Computed values

Formula, Space group, Case, Theory, Theoretical largest E_g near the Fermi energy [eV], Theoretical energy separation between the highest filled and lowest empty states [eV]
Mg2CdZnO4, Pm, "neutral Mg vacancy (site 2 of 2), under +0.8% of biaxial strain in the (001) plane (on the ordered crystal's own axes), 32-atom cell", SCAN, 1.888, 0.000
Zn2SSe, #160, "Sb substitutional on Zn (next to 3 S and 1 Se), on 1 of 14 sublattice sites", DFT-PBEsol, 1.221, 0.197